Calculated properties

crystal; case; functional; remark; activation barrier (from the adsorbed state) [eV]; transition-state energy (relative to the separated reactants) [eV]
aminated monoclinic HfO2(001) with 3.8 × 10¹⁴ cm⁻² bridging NH2 and 3.8 × 10¹⁴ cm⁻² bridging OH; reaction MoO2Cl2 → MoO2Cl(H)* + Cl* (addition of the surface's O-H to its oxo ligand, with what it took from the surface in brackets, in which further bonds part too), 1.06 nm² periodic slab model; rev-vdW-DF2//r2SCAN+rVV10; "r2SCAN+rVV10 missed its lab check on barriers; a lower path may exist; the saddle may be that of another motion; the slab has a lower form"; 1.12; -0.40